{"formula": "BiICl2", "sg": "C2/m", "xc": "r2SCAN+rVV10", "formation energy from the elements [eV per atom]": -0.97}
{"formula": "LaIr2P", "sg": "Cmcm", "xc": "r2SCAN", "formation energy from the elements [eV per atom]": -1.07}
{"formula": "DyAgO2", "sg": "R-3m", "xc": "r2SCAN", "formation energy from the elements [eV per atom]": -2.50}
{"formula": "Ba4MgAg3", "sg": "Pmm2", "xc": "r2SCAN", "formation energy from the elements [eV per atom]": -0.19}
{"formula": "BaZn2O3", "sg": "Cmc21", "xc": "r2SCAN+rVV10", "formation energy from the elements [eV per atom]": -2.09}
{"formula": "Sc4Te5S", "sg": "C2/m", "xc": "r2SCAN+rVV10", "formation energy from the elements [eV per atom]": -1.46}
{"formula": "BaSn3O4", "sg": "P-3m1", "xc": "r2SCAN", "formation energy from the elements [eV per atom]": -1.67}
{"formula": "Co7Ni2", "sg": "P-31m", "xc": "r2SCAN", "formation energy from the elements [eV per atom]": 0.01}